Simulation summary

Hf5CN4 (space group I4/m, no. 87), (110)-oriented surface, 20.4 Å film
functional: PBE
density of states within about 0.2 eV of the Fermi level: 0.297 states/eV per atom

WMo3S8 (space group Cm), sheet, 2 layers
functional: PBE
remark: doubtful
electron affinity: 4.22 eV

hcp Pb (space group P63/mmc), (0001) surface, 14.9 Å film
functional: SCAN
density of states within about 0.2 eV of the Fermi level: 0.677 states/eV per atom

ZrS (space group P63/mmc), (10-10) surface, 11.6 Å film
functional: PBEsol
density of states within about 0.2 eV of the Fermi level: 0.541 states/eV per atom

Mg2CdZnO4 (space group P4/mmm, no. 123), neutral oxygen-site vacancy (next to 4 Mg and 2 Zn), 32-atom cell
functional: PBE
mean outward shift of the defect site's first shell of neighbours: 0.003 Å
largest shift of a host atom: 0.302 Å

CdCl2-type NiCl2
functional: r2SCAN0
calculated band gap: 5.79 eV
observed: band gap 4.7 eV

SnGeO4 (space group P21/c, no. 14), (010)-oriented surface, 4.7 Å film
functional: HSE06@PBE
ionization potential: 9.54 eV

cubic SrSnO3
functional: r²SCAN
lattice constant a: 4.067 Å
density: 6.278 g/cm³
mean distance to the nearest neighbour: 2.202 Å
mean distance from Sr to its 12 nearest neighbours: 2.876 Å
observed: SrSnO3 (perovskite, Pnma): density 6.434 g/cm³ (from unit-cell volume)

MoGeSi (space group I4mm, no. 107), (110)-oriented surface, 4.6 Å film
functional: PBEsol
remark: doubtful: it includes the strain energy of another functional's geometry
surface energy: 2.16 J/m2

α-TeO2, (001)-oriented surface, 5.6 Å film
functional: PBEsol
ionization potential: 5.92 eV

TiSnS4 (space group C2/m, no. 12), 2D slab, 3 layers
functional: r2SCAN+rVV10
electron affinity: 6.49 eV

AuGa (space group Pnma, no. 62), (001)-oriented surface, 12.9 Å film
functional: PBE+D4
remark: doubtful: it includes the strain energy of another functional's geometry
surface energy: 1.28 J/m2

Sn2Ge3Si3 (space group Pm, no. 6), neutral silicon self-interstitial, 32-atom cell
functional: PBEsol
density of states within about 0.4 eV of the Fermi level: 0.128 states/eV per atom

NiCuAl2 (space group P4/mmm), (110) surface, 8.2 Å film
functional: PBE
density of states within about 0.2 eV of the Fermi level: 0.368 states/eV per atom

ZrTa7C8 (space group I4/mmm), neutral Ta vacancy (site 3 of 3), 32-atom cell, from the pure elements
functional: MACE-MPA-0 (machine-learned potential)
formation energy: 4.71 eV

PtPd2NiSi2 (space group P-4m2), Al substituting for Pt, 1 in 4
functional: BLYP
density of states within about 0.4 eV of the Fermi level: 0.483 states/eV per atom